First-principles data

compound & symmetry & functional & result \\
\hline
YScAu$_4$Al$_2$ & R-3m, no. 166 & r2SCAN & 3p-projected electron count per Al site in the occupied bands 2.6; band center ε_3p − E$_F$ of occupied Al states -3.51 eV \\
NiSeO$_4$ & Pmn2$_1$, no. 31 & r2SCAN+U & 3d-projected electron count per Ni site in the occupied bands 8.2; Ni 3d-band center vs. VBM (occupied states) -2.42 eV; 4p-projected electron count per Se site in the occupied bands 1.4; Se 4p-band center vs. VBM (occupied states) -5.73 eV; 2p-projected electron count per O site in the occupied bands 4.9; O 2p-band center vs. VBM (occupied states) -2.70 eV \\
CrFe & P4/nmm, no. 129 & r2SCAN & 3d-projected electron count per Cr site in the occupied bands 5.1; band center ε_3d − E$_F$ of occupied Cr states -2.04 eV; 3d-projected electron count per Fe site in the occupied bands 6.7; band center ε_3d − E$_F$ of occupied Fe states -2.58 eV \\
Y$_6$CoBr$_{10}$ & P-1, no. 2 & r2SCAN+rVV10 & 4d-projected electron count per Y site in the occupied bands 1.9; Y 4d-band center vs. VBM (occupied states) -2.95 eV; 3d-projected electron count per Co site in the occupied bands 7.8; Co 3d-band center vs. VBM (occupied states) -1.81 eV; 4p-projected electron count per Br site in the occupied bands 5.4; Br 4p-band center vs. VBM (occupied states) -4.92 eV \\
Ba2Ag6AuZn & C2/m & r2SCAN & 3d-projected electron count per Zn site in the occupied bands 10; band center ε_3d − E$_F$ of occupied Zn states -7.50 eV \\
Sr$_2$FeTiO$_6$ & Fm-3m, no. 225 & r2SCAN+U & 3d-projected electron count per Fe site in the occupied bands 5.6; band center ε_3d − E$_F$ of occupied Fe states -5.94 eV; 3d-projected electron count per Ti site in the occupied bands 2.0; band center ε_3d − E$_F$ of occupied Ti states -3.56 eV; 2p-projected electron count per O site in the occupied bands 5.1; band center ε_2p − E$_F$ of occupied O states -2.57 eV \\
La$_3$AgSn$_3$ & C2/m, no. 12 & r2SCAN & 5s-projected electron count per Sn site in the occupied bands 1.4; band center ε_5s − E$_F$ of occupied Sn states -7.36 eV; 5p-projected electron count per Sn site in the occupied bands 2.9; band center ε_5p − E$_F$ of occupied Sn states -2.04 eV \\
Nb$_8$V$_2$W & C2/m, no. 12 & r2SCAN & 4d-projected electron count per Nb site in the occupied bands 4.3; band center ε_4d − E$_F$ of occupied Nb states -1.81 eV; 3d-projected electron count per V site in the occupied bands 3.8; band center ε_3d − E$_F$ of occupied V states -1.36 eV; 5d-projected electron count per W site in the occupied bands 4.9; band center ε_5d − E$_F$ of occupied W states -1.96 eV \\
Ag$_3$PuF$_8$ & C2/m, no. 12 & r2SCAN+U & 2p-projected electron count per F site in the occupied bands 5.6; band center ε_2p − E$_F$ of occupied F states -3.90 eV \\
Sc$_2$SiP & Cmcm, no. 63 & r2SCAN & 3d-projected electron count per Sc site in the occupied bands 1.9; band center ε_3d − E$_F$ of occupied Sc states -2.36 eV; 3p-projected electron count per Si site in the occupied bands 3.1; band center ε_3p − E$_F$ of occupied Si states -3.26 eV; 3p-projected electron count per P site in the occupied bands 4.1; band center ε_3p − E$_F$ of occupied P states -2.89 eV \\
KGaUBr$_6$ & P-31c, no. 163 & r2SCAN+U & 5f-projected electron count per U site in the occupied bands 2.8; U 5f-band center vs. VBM (occupied states) -0.99 eV; 4p-projected electron count per Br site in the occupied bands 5.3; Br 4p-band center vs. VBM (occupied states) -2.15 eV \\
BaMnFeF7 & P21/c & r2SCAN+U & 2p-projected electron count per F site in the occupied bands 5.7; F 2p-band center vs. VBM (occupied states) -4.32 eV \\